First-principles data

compound  space group  system  method  electron work function [eV]
D022 Al3Nb(110) surface  -  -  r²SCAN+rVV10  4.13
Sn6Mn6Sm(0001) surface  No. 191  -  RPBE  4.47
CuHf3O(130) surface  No. 63  -  r²SCAN+rVV10  3.93
Sn2MgBa(011) surface  No. 62  -  r²SCAN  3.10
Cu3Ga  Pmmn  (001) surface  r²SCAN  4.59
LaMg2Si2  P4/mmm  (102) surface  r²SCAN  3.58
Ca3AuSn3  Imm2  (110) surface  r²SCAN  3.61
GaZnLa(10-12) surface  No. 194  -  r²SCAN  3.00
LaAu3  P63/mmc  (11-20) surface  r²SCAN  4.36
Sc5Te3(11-20) surface  No. 193  -  r²SCAN  3.72
tetragonal Mo5Si3  I4/mcm  (210) surface  r²SCAN  4.51
BaAu2Bi2  P21/m  (11-2) surface  r²SCAN  3.72
Co2Fe7(01-12) surface  No. 164  -  r²SCAN  4.37
HfTe4  P4/mcc  (210) surface  r²SCAN  4.62
Au6Ca(021) surface  No. 15  -  r²SCAN  4.13
Th2BiN2(105) surface  No. 139  -  r²SCAN  3.24